First-principles data

compound & case & method & remark & highest harmonic vibrational frequency of the defect atoms (host fixed) [cm^-1] & net atomic charge of that F from Bader analysis [e] \\
\hline
substitutional fluorine impurity (F_O) in amorphous InGaZnO$_{4}$ prepared by melt quenching at 270 K/ps & charge -1, as a fluoride ion, with two electrons trapped near it, with F bonded to Zn at 1.97 Å, Zn at 2.07 Å, In at 2.19 Å & r2SCAN & a learned potential made the glass; in a larger cell the conduction band may take its electrons & 412 & -0.80 \\